First-principles data

2D NbOCl2 (monolayer, NbOI2 prototype), ε = +4% along the halide-bridged direction, metal-oxygen chain axis held fixed, relaxed from a polar initial structure / r2SCAN+rVV10 (remark: this method missed its lab check) / polar displacement of the metal atoms along the metal–oxygen chains: 0.114 angstrom
2D TaOBr2 (monolayer, NbOI2 prototype), optimized after seeding polar displacements / r²SCAN (remark: the same calculation in r2SCAN+rVV10 missed its lab check; it has no polar well) / polar displacement of the metal atoms along the metal–oxygen chains: 0.000 angstrom